According to r²SCAN+rVV10, C₁₁H₁₂FIN₄O₃ in P1 has an I-site Vzz of 117 ×10²¹ V/m², a quadrupole asymmetry parameter for iodine of 0.09, an abs(CQ) for I of 1948 MHz, a highest nuclear quadrupole resonance frequency of iodine of 583 MHz, a F-site Vzz of 27.6 ×10²¹ V/m² and a quadrupole asymmetry parameter for fluorine of 0.04.